## Ni7SnP2 in I4/mmm, (001) surface, sites: 1
RPA, on RPBE's structures results
carbon adsorption energy in the random phase approximation: 1.40 eV
oxygen adsorption energy in the random phase approximation: -0.02 eV
adsorption energy difference (C minus O) in the random phase approximation: 1.43 eV